DFT results

| Formula | System | Method | Remark | Infrared intensity (per cell, field normal to the surface) [km/mol] |
|---|---|---|---|---|
| (101) surface of α-cristobalite SiO2 with 4.9 Q³ silanols/nm² | band of the Hf-N stretch of NH bonded to Hf and N (mixed with the motion of the slab's own bonds; one mode per cell) at the reacting site after the step O-HfCl3* + Me2NNH2 → O-HfCl2(NHNMe2)* + HCl (earlier: HfCl4 binds at O-H and loses Cl as HCl), cell covering 1.6 square nanometres | r2SCAN+rVV10 | not checked against measurements; the product may have lower forms; less sure, as it couples to atoms that were held | 10 |